Computed values

According to HSE06, TlBa2TaO6 (Fm-3m) has a calculated min. direct gap of 4.19 eV. At the r²SCAN+U level, Na2FeF4 (Pbam) shows a calculated min. direct gap of 3.38 eV. At the HSE06 level, AgNiF3 (Cmcm) shows a calculated min. direct gap of 3.97 eV. At the r2SCAN level, ClO2F (Cc) shows a calculated min. direct gap of 4.01 eV. According to HSE06, RbTlPbO2 (P21/c) has a calculated min. direct gap of 2.16 eV. According to r2SCAN, CsAg2F7 (C2/c) has a calculated min. direct gap of 1.52 eV. According to HSE06, Sr2SbI3 (C2/m) has a calculated min. direct gap of 1.31 eV. According to HSE06, LuHfN2Br (R-3m) has a calculated min. direct gap of 2.74 eV.